DFT results

Task: estimate the LDA result for orthorhombic Zr<sub>5</sub>C<sub>4</sub>N (Immm, orthorhombic).
Answer: density of states within about 0.4 eV of the Fermi level 0.182 states/eV per atom

Q: What does PBEsol give for Au3Cu (C2/m)?
A: The density of states within about 0.4 eV of the Fermi level is 0.305 states/eV per atom.

Task: estimate the r2SCAN result for monoclinic IrRuPt8Ni2Si8 (Pm).
Answer: density of states within about 0.4 eV of the Fermi level 0.398 states/eV per atom and energy of mixing from RuPt4NiSi4 and IrPt4NiSi4 in the Amm2 structure -1.118 meV/atom

Task: estimate the optB88-vdW result for the neutral O interstitial in trigonal AuCu<sub>2</sub>Sn<sub>3</sub> (P-3m1, trigonal) (36-atom cell).
Answer: density of states within about 0.4 eV of the Fermi level 0.340 states/eV per atom

Q: What does r2SCAN give for the neutral N interstitial in trigonal Zr<sub>3</sub>Co<sub>2</sub>In<sub>3</sub> (P31m, trigonal) (24-atom cell)?
A: The density of states within about 0.4 eV of the Fermi level is 0.531 states/eV per atom.

Q: What does r2SCAN give for a Li atom occupying a Ni lattice site (site 3 of 4) in tetragonal Ti<sub>2</sub>Co<sub>3</sub>Ni<sub>4</sub>Al<sub>5</sub> (P4mm, tetragonal) (12.5% Li)?
A: The density of states within about 0.4 eV of the Fermi level is 0.621 states/eV per atom.

Task: estimate the PBEsol result for a Mo atom occupying a Ti lattice site in cubic ordered Hf<sub>0.5</sub>Ti<sub>0.5</sub>Mn<sub>2</sub> (F-43m, cubic) (1 in 4).
Answer: density of states within about 0.4 eV of the Fermi level 1.305 states/eV per atom, spin polarisation near the Fermi level 15.37 %, net spin moment of the cell 9.49 μB and largest spin moment on one atom 0.699 μB

Task: estimate the OFR2 result for a neutral Pd vacancy (site 2 of 3) in La2Pd4As3P (P-4m2) (40-atom cell).
Answer: density of states within about 0.4 eV of the Fermi level 0.399 states/eV per atom

Task: estimate the OFR2 result for Sb substituting for Bi in PtBi2 (P-3m1) (16.7% Sb).
Answer: density of states within about 0.4 eV of the Fermi level 0.556 states/eV per atom

Q: What does PBEsol give for the neutral Ag self-interstitial in monoclinic LaAg<sub>8</sub>Zn<sub>4</sub> (C2/m, monoclinic) (26-atom cell)?
A: The density of states within about 0.4 eV of the Fermi level is 0.371 states/eV per atom.

Task: estimate the r2SCAN+rVV10+SOC result for rhombohedral Pt<sub>2</sub>PdSi<sub>4</sub> (R-3m, rhombohedral).
Answer: density of states within about 0.4 eV of the Fermi level 0.291 states/eV per atom

Q: What does HSE06 give for a Cu atom occupying an Au lattice site in tetragonal AuAg<sub>2</sub>Sn (I-4m2, tetragonal) (1 in 8)?
A: The density of states within about 0.4 eV of the Fermi level is 0.207 states/eV per atom.

Q: What does r2SCAN give for Hf substituting for Zr in ZrCuAl (Imma) (25% Hf)?
A: The density of states within about 0.4 eV of the Fermi level is 0.891 states/eV per atom.

Q: What does r2SCAN give for a neutral Al-on-La antisite in La2Pd4Al3Si (P-4m2) (30-atom cell)?
A: The density of states within about 0.4 eV of the Fermi level is 0.540 states/eV per atom.

Q: What does vdW-DF3-opt1 give for tetragonal NbIr<sub>2</sub>Co (P4/mmm, tetragonal)?
A: The density of states within about 0.4 eV of the Fermi level is 0.635 states/eV per atom.

Q: What does TM give for hexagonal Nb<sub>3</sub>CN<sub>2</sub> (P-6m2, hexagonal)?
A: The density of states within about 0.4 eV of the Fermi level is 0.411 states/eV per atom.

Q: What does TM give for the neutral Li interstitial in trigonal Hf<sub>2</sub>TiV<sub>2</sub>Se<sub>10</sub> (P-3m1, trigonal) (45-atom cell)?
A: The density of states within about 0.4 eV of the Fermi level is 0.485 states/eV per atom, the spin polarisation near the Fermi level is 55.80 %, the net spin moment of the cell is 6.708 μB and the largest spin moment on one atom is 1.370 μB.

Q: What does r2SCAN give for a Cr atom occupying a vanadium lattice site in cubic VWMoRu (F-43m, cubic) (1 in 8) (remark: doubtful: the cells may be in different spin or electronic states, so their differences needn't come from the stated change)?
A: The density of states within about 0.4 eV of the Fermi level is 0.845 states/eV per atom and the net spin moment of the cell is 5.654 μB.

Task: estimate the PBEsol result for a neutral N interstitial in Y3SeS2 (P-3m1) (24-atom cell).
Answer: density of states within about 0.4 eV of the Fermi level 0.386 states/eV per atom

Task: estimate the r2SCAN result for Mo2Mn3Fe (R-3m) (remark: doubtful: the average over energy may be far from the value at the Fermi level itself, and can even change the other way).
Answer: density of states within about 0.4 eV of the Fermi level 0.995 states/eV per atom

Q: What does optB88-vdW give for a neutral La antisite on the Ga site (site 2 of 3) in tetragonal La<sub>2</sub>Ir<sub>3</sub>AgGa<sub>4</sub> (P-4m2, tetragonal) (30-atom cell)?
A: The density of states within about 0.4 eV of the Fermi level is 0.625 states/eV per atom.

Task: estimate the PBEsol result for monoclinic ordered Pt<sub>3</sub>Ge<sub>1.5</sub>Si<sub>0.5</sub> (C2/m, monoclinic).
Answer: density of states within about 0.4 eV of the Fermi level 0.354 states/eV per atom

Q: What does r2SCAN give for Hg substituting for Al (next to 7 Al and 5 W) in W2MoAl8 (C2/m) (1 in 24) (remark: doubtful: the average over energy may be far from the value at the Fermi level itself, and can even change the other way)?
A: The density of states within about 0.4 eV of the Fermi level is 0.196 states/eV per atom.

Q: What does MS-PBEl give for a Ti atom occupying a Pt lattice site in cubic Pt<sub>3</sub>Al (Pm-3m, cubic) (4.17% Ti)?
A: The density of states within about 0.4 eV of the Fermi level is 0.417 states/eV per atom.

Task: estimate the HSE06 result for a Fe atom occupying a Bi lattice site in cubic Ba<sub>2</sub>SnBiO<sub>6</sub> (Fm-3m, cubic) (1 in 4).
Answer: density of states within about 0.4 eV of the Fermi level 0.068 states/eV per atom, spin polarisation near the Fermi level -11.11 %, net spin moment of the cell 4.707 μB and largest spin moment on one atom 4.200 μB

Task: estimate the rev-vdW-DF2 result for monoclinic Ca<sub>2</sub>Pd<sub>2</sub>CuGe<sub>3</sub> (Pm, monoclinic).
Answer: density of states within about 0.4 eV of the Fermi level 0.549 states/eV per atom

Task: estimate the PBEsol result for a neutral missing Pd atom (next to 4 Mg, 6 Pd and 2 Y) in tetragonal Mg<sub>2</sub>YPd<sub>5</sub> (I4/mmm, tetragonal) (32-atom cell).
Answer: density of states within about 0.4 eV of the Fermi level 0.354 states/eV per atom

Task: estimate the WC result for a Se atom occupying an O lattice site (site 3 of 3) in orthorhombic CaNb<sub>3</sub>O<sub>6</sub> (Immm, orthorhombic) (1 in 24).
Answer: density of states within about 0.4 eV of the Fermi level 0.344 states/eV per atom

Task: estimate the PBEsol result for a Ti atom occupying a vanadium lattice site (site 3 of 3) in trigonal HfV<sub>3</sub>In<sub>2</sub>C<sub>2</sub> (P3m1, trigonal) (1 in 12).
Answer: density of states within about 0.4 eV of the Fermi level 0.597 states/eV per atom

Task: estimate the r2SCAN result for trigonal Zr<sub>4</sub>Sb<sub>2</sub>AsP (P-3m1, trigonal).
Answer: density of states within about 0.4 eV of the Fermi level 0.308 states/eV per atom

Q: What does SOGGA give for a Ga atom occupying a Ge lattice site in tetragonal La<sub>2</sub>Co<sub>2</sub>GeSi (P4mm, tetragonal) (1 in 4) (remark: doubtful: the average over energy may be far from the value at the Fermi level itself, and can even change the other way)?
A: The density of states within about 0.4 eV of the Fermi level is 0.733 states/eV per atom and the spin polarisation near the Fermi level is 10.51 %.

Task: estimate the r2SCAN+SOC result for a Zn atom occupying a Mg lattice site in orthorhombic MgCuSnS<sub>4</sub> (Imma, orthorhombic) (1 in 4).
Answer: density of states within about 0.4 eV of the Fermi level 0.636 states/eV per atom